First-principles data

Crystal  Space group  Functional  Computed band gap [eV]
Ta2TeSe3  P-6m2  HSE06  0.00